Simulation summary

crystal, space group, system, theory, remark, result
product complex of the gas-phase reaction RuCp2 + SiF(OSiH3)3 → RuCpF + Si(OSiH3)3(cyclo[CHCHCHCHCH]), -, singlet; second reactant: a molecular model of a fluoride; surface modeled: silica, ωB97X-D3(BJ), -, Si-C distance (bond that the reaction forms) 1.89 Å; Si-C Mayer bond order (bond that the reaction forms) 0.96
the gas-phase reaction cyclo[CH(SiH3)CHCHCHCH] → Cp + SiH3, -, -, a collision-limit estimate on ωB97M(2)//PBE0-D3(BJ) with Lindemann falloff, not checked against measurements, "log10 of an upper bound on the rate constant in s⁻¹ (300 °C, in 100 Pa of N2) -8.8"
rhombohedral Bi2Te3, R-3m, interstitial As, r2SCAN+rVV10 with HSE06 band edges, "a lower state may be missing; spin-orbit coupling matters here, and is left out; this method missed its lab check", transition level above valence band (+3/-1) 0.54 eV; transition level below conduction band (+3/-1) 0.30 eV
monoclinic indium gallium zinc oxide, P2/m, "substitutional Ag on the Ga site (AgGa), Ga and Zn ordered in rows, charge +1, spin 1/2, about Cs symmetry, nucleus: In with 6 O at 2.13 to 2.23 Å, 4.86 Å from the atom with the most spin, mean of 2 alike", r2SCAN on HSE06 geometries, "the sign means little, as η is near 1", quadrupole coupling eQVzz/h of ¹¹⁵In 149 MHz
the gas-phase dissociation HfOI⁺ → HfI⁺ + O, -, -, ωB97M-V//ωB97X-D3(BJ), not checked against measurements; spin-contaminated, dissociation energy at 0 K 6.85 eV
CaHg2, P6/mmm, r2SCAN structure, r2SCAN + spin-orbit coupling, -, mean Fermi velocity 8.26 ×10⁵ m/s
hydroxylated m-ZrO₂(1̄11) with 4.5 × 10¹⁴ bridging OH/cm², -, "reaction C6H6N* + H2O → aniline + OH* at a full inhibitor layer of aniline (bound by aniline + OH* → C6H6N* + H2O; 2.3 per nm²), 1.33 nm² supercell, gas pressure 10 Pa", transition-state theory on ωB97M-V//r2SCAN+rVV10, r2SCAN+rVV10 missed its lab check on layers' densities and losses, "log10 of the net rate per site in s⁻¹, ignoring competing reactions (150 °C) -0.5; log10 of the net rate per site in s⁻¹, ignoring competing reactions (250 °C) 3.1; log10 of the net rate per site in s⁻¹, ignoring competing reactions (350 °C) 4.2; log10 of the net rate per site in s⁻¹, ignoring competing reactions (450 °C) 4.2"
W(110) whose terrace holds 0.9 Cl atoms per nm², -, "etch step *W + *Cl → WCl(g) (the W is an adatom, and takes Cl from the terrace), periodic surface cell, 1.13 nm² in area", transition-state theory on RPBE//r2SCAN+rVV10, not checked against measurements; a higher saddle may lie on the way; the products lie above the transition state, log10 of the rate constant of crossing the barrier in s⁻¹ (25 °C) 5.0; log10 of the rate constant of crossing the barrier in s⁻¹ (250 °C) 8.5; log10 of the rate constant of crossing the barrier in s⁻¹ (600 °C) 10.4